DFT results

compound, symmetry, functional, formation energy [eV/atom]
Ta2NbZn, P4/mmm, DFT-r2SCAN, -0.01
LiScPtIn, F-43m, DFT-r2SCAN, -0.88
LiAgRhF6, P-31c, DFT-r2SCAN, -1.99
Gd2RuOsP2O2, P-4m2, DFT-r2SCAN, -2.12